{"formula": "CuNiPt2O6", "sg": "Cmmm, #65", "xc": "r2SCAN+U", "electron effective mass m* [m_0]": 3.80}
{"formula": "Mg14NiVO16", "sg": "Pmmm, #47", "xc": "r2SCAN+U", "electron effective mass m* [m_0]": 22.00}
{"formula": "C25H30Cl2FeN6O8", "sg": "P1, #1", "xc": "r2SCAN+rVV10", "electron effective mass m* [m_0]": 4.60}
{"formula": "K3TiCl7", "sg": "Cm, #8", "xc": "r2SCAN+rVV10", "electron effective mass m* [m_0]": 11.00}
{"formula": "ordered PbSe0.2S0.8", "sg": "C2/m, #12", "xc": "r2SCAN+rVV10", "electron effective mass m* [m_0]": 0.18}
{"formula": "Al2(Se2O5)(SeO3)2", "sg": "Pc, #7", "xc": "DFT (r2SCAN)", "electron effective mass m* [m_0]": 7.90}
{"formula": "Tl2CdSnTe4", "sg": "I-42m, #121", "xc": "r2SCAN+rVV10", "electron effective mass m* [m_0]": 0.21}
{"formula": "NH4CrF4", "sg": "P4_2/mbc, #135", "xc": "r2SCAN+U+rVV10", "electron effective mass m* [m_0]": 1.40}
{"formula": "LaBiSe3", "sg": "Pnma", "xc": "r2SCAN+rVV10", "electron effective mass m* [m_0]": 1.10}
{"formula": "KAcZn2H8", "sg": "P-3", "xc": "DFT (r2SCAN)", "electron effective mass m* [m_0]": 1.40}
{"formula": "C7H13CoN6", "sg": "P2_1/m, #11", "xc": "r2SCAN+rVV10", "electron effective mass m* [m_0]": 7.50}
{"formula": "rubidium hydrogen selenate", "sg": "P1, #1", "xc": "DFT (r2SCAN)", "electron effective mass m* [m_0]": 0.66}